Calculated properties

PBE+D3 run on ordered Sn0.75Si0.25O2 (space group P2) (remark: doubtful: it includes the strain energy of another functional's geometry) finished: enthalpy of mixing ΔH_mix from the Pbcn end members SnO2 and SiO2 = 63.66 meV atom⁻¹